Simulation summary

[r2SCAN+rVV10] polar orthorhombic HfO2 (space group 29) with cation-site Ba at 3.12% and compensating O vacancies on 1.56% of the O sublattice, (111) epitaxial film, +1% biaxial strain, alloy modeled by one Hf31BaO63 SQS: cell volume normalised by the number of cation sites = 33.80 Å³, average anion off-centering along the polar direction, relative to the fluorite sites = 0.280 Å, in-plane film stress, averaged over the two in-plane directions (tensile > 0) = 3.4 GPa
[r2SCAN+rVV10] Ga0.75Sc0.25N with 33.3% cation-site Al doping in the layered-hexagonal (h-BN-type) phase, layers held planar, relaxed lattice parameters and positions (zero stress), one Ga20Al16Sc12N48 SQS, no configurational averaging: cell volume normalised by the number of cation sites = 22.20 Å³, axial ratio c/a = 1.297
[r2SCAN+rVV10] calcium-doped ZrO2, antipolar orthorhombic phase (Pbca), 3.12% of cation sites doped, 1.56% of oxygen sites vacant as compensation, in-plane lattice fixed to the polar phase's (001) plane at -1% biaxial strain, most stable orientation of this phase, one Zr31CaO63 special quasirandom structure: cell volume normalised by the number of cation sites = 33.56 Å³, in-plane film stress, averaged over the two in-plane directions (tensile > 0) = -3.1 GPa
[r2SCAN+rVV10] monoclinic (P21/c) ZrO2 with Al on 6.25% of the cation sites and compensating vacancies on 1.56% of the O sites, clamped to the polar phase's (111) plane at +2% biaxial strain, in its own lowest orientation, one quasi-random Zr30Al2O63 cell: cell volume normalised by the number of cation sites = 33.61 Å³, in-plane film stress, averaged over the two in-plane directions (tensile > 0) = -2.1 GPa